Simulation summary

bare Mo(110), O atom (bonded to W, and to 3 Mo of the surface) of intact adsorbed WOCl4, coverage 0.89 per nm² / r2SCAN+rVV10 (remark: partly dissociated, with a bond stretched by over 18%; at best metastable, as a reacted form is lower) / bond length d(O-W) 2.10 Å / minimum adsorbate–substrate bond length d(O–Mo) 2.13 Å / d_max(O–Mo) to the surface 2.14 Å / perpendicular height above the outermost heavy atom of the adsorbate-free substrate 1.4 Å